DFT results

Formula & Space group & System & Method & Remark & Result & experiment \\
\hline
CoNiAl$_2$ & Cmmm & biaxially strained by +1% in the (001) plane, cell otherwise fixed & PW91 & - & electronic DOS in a window of about ±0.2 eV centered on the Fermi energy 0.618 states/eV per atom & - \\
NbW2S6 & - & sheet, +2.4% uniaxial strain along a shortest lattice vector & LDA & - & electronic DOS in a window of about ±0.2 eV centered on the Fermi energy 0.314 states/eV per atom; E(ε) − E(0) 6.300 meV/atom; σ$_{2D}$ (uniaxial, tensile positive) 2.951 N/m & - \\
TaNb$_2$N$_3$ & P$\bar{3}$m1 & P = 10 GPa & PBEsol & - & electronic DOS in a window of about ±0.2 eV centered on the Fermi energy 0.432 states/eV per atom & - \\
SnSi$_7$ & P3m1 & using the GeSi$_7$ cell parameters & rev-vdW-DF2 & - & electronic DOS in a window of about ±0.2 eV centered on the Fermi energy 0.104 states/eV per atom & - \\
Hg$_3$Bi$_2$ & Pn$\bar{3}$m & - & LAK & doubtful & electronic DOS in a window of about ±0.2 eV centered on the Fermi energy 0.494 states/eV per atom & - \\
Ta$_2$VMn & P2/m & biaxially strained by +2% in the (001) plane, cell otherwise fixed & LDA & - & electronic DOS in a window of about ±0.2 eV centered on the Fermi energy 0.950 states/eV per atom; mean carrier speed at the Fermi energy 3.904 10⁵ m/s; E(ε) − E(0) 16.88 meV/atom; half-trace of the in-plane stress tensor (compression negative) 9.244 GPa & - \\
SrCo$_2$Ge$_2$ & I4/mmm & - & PBEsol & - & electronic DOS in a window of about ±0.2 eV centered on the Fermi energy 0.460 states/eV per atom; direction-averaged ω$_p$ 3.489 eV; intraband plasma energy for polarisation parallel to the basal plane 3.101 eV; intraband plasma energy for polarisation parallel to the c axis 4.156 eV; ρ$_{0λ}$ averaged over transport directions 19.17 10⁻¹⁶ Ω m²; bulk resistivity × MFP, basal plane 21.05 10⁻¹⁶ Ω m² & - \\
D03 Cu$_3$Al & Fm$\bar{3}$m & P = 12 GPa & LDA & - & electronic DOS in a window of about ±0.2 eV centered on the Fermi energy 0.254 states/eV per atom; mean carrier speed at the Fermi energy 12.03 10⁵ m/s & - \\
ZnPbS$_2$ & P4mm & - & SCAN & - & electronic DOS in a window of about ±0.2 eV centered on the Fermi energy 0.088 states/eV per atom & - \\
InCuO & Cmme & P = 10 GPa & revPBE & - & electronic DOS in a window of about ±0.2 eV centered on the Fermi energy 0.186 states/eV per atom & - \\
W4MoCAs4 & P3m1 & -1.5% biaxial strain in the (11-20) plane & LAK & - & electronic DOS in a window of about ±0.2 eV centered on the Fermi energy 0.338 states/eV per atom & - \\
KTi₂CP & P4mm, #99 & - & PBE & doubtful & electronic DOS in a window of about ±0.2 eV centered on the Fermi energy 0.301 states/eV per atom & - \\
Co & Fd-3m & - & LDA & doubtful & electronic DOS in a window of about ±0.2 eV centered on the Fermi energy 1.565 states/eV per atom; spin polarization near the Fermi level -58.92 %; G$_H$ 87.33 GPa; Young's modulus (Voigt–Reuss–Hill average) 231.6 GPa; isotropic Poisson ratio (VRH) 0.326; aggregate compressional wave velocity V$_P$ 6.019 km s⁻¹ & Co (P63/mmc): shear modulus = 76.532 GPa; Co (fcc + hcp): Poisson's ratio = 0.32 (polycrystal, cast, mixed 33% fcc and 67% hcp), longitudinal speed of sound = 5.749 km/s (polycrystal, cast, mixed 33% fcc and 67% hcp); Co (α): Young's modulus = 210 GPa (298 K) \\
CdIn$_2$SnO$_6$ & P$\bar{6}$m2 & - & r2SCAN+D3(BJ) & - & electronic DOS in a window of about ±0.2 eV centered on the Fermi energy 0.097 states/eV per atom & - \\
B2 TiFe & - & - & PBEsol & - & electronic DOS in a window of about ±0.2 eV centered on the Fermi energy 0.294 states/eV per atom & - \\
cubic SrNbO$_3$ & - & +1.6% axial strain in the [111] direction & PBE & doubtful & electronic DOS in a window of about ±0.2 eV centered on the Fermi energy 0.239 states/eV per atom & - \\
1T-niobium(IV) telluride & P$\bar{3}$m1 & [1$\bar{1}$00]–[0001] shear strain: +2.25% & PBE+D3(BJ) & - & electronic DOS in a window of about ±0.2 eV centered on the Fermi energy 0.650 states/eV per atom; mean carrier speed at the Fermi energy 4.606 10⁵ m/s; E(ε) − E(0) 1.069 meV/atom; τ 0.603 GPa & - \\
hafnium lead carbide MAX phase & - & - & optB88-vdW & - & electronic DOS in a window of about ±0.2 eV centered on the Fermi energy 0.369 states/eV per atom & - \\
VPt$_2$Te$_6$ & - & two-dimensional (2D) nanosheet & PBE & - & electronic DOS in a window of about ±0.2 eV centered on the Fermi energy 0.463 states/eV per atom; spin polarization near the Fermi level 64.16 %; largest on-site spin moment 1.571 Bohr magnetons & - \\
RhCuAl$_4$ & Cmmm & P = 5 GPa & SCAN & - & electronic DOS in a window of about ±0.2 eV centered on the Fermi energy 0.379 states/eV per atom & - \\
YbGeP2 & P3m1 & at 4 GPa & PBEsol & doubtful & electronic DOS in a window of about ±0.2 eV centered on the Fermi energy 0.589 states/eV per atom; mean carrier speed at the Fermi energy 3.866 10⁵ m/s & - \\
CuZnSe2 & R3m & - & r²SCAN & - & electronic DOS in a window of about ±0.2 eV centered on the Fermi energy 0.482 states/eV per atom; mean carrier speed at the Fermi energy 4.499 10⁵ m/s & - \\
TiRuP & P-62m & at 2 GPa & SCAN & - & electronic DOS in a window of about ±0.2 eV centered on the Fermi energy 0.685 states/eV per atom & - \\
Pt$_3$CoGeSi$_3$ & Pm & -1.5% equibiaxial strain in (001) & PBEsol & - & electronic DOS in a window of about ±0.2 eV centered on the Fermi energy 0.281 states/eV per atom; E(ε) − E(0) 6.579 meV/atom; half-trace of the in-plane stress tensor (compression negative) -4.901 GPa & - \\